Simulation summary

Compound, Symmetry, Functional, Density of states N(E) averaged over approximately E_F ± 0.4 eV [states/eV per atom]
Ti-Nb-Al compound TiNb₂Al₉, C2/m, PBE, 0.281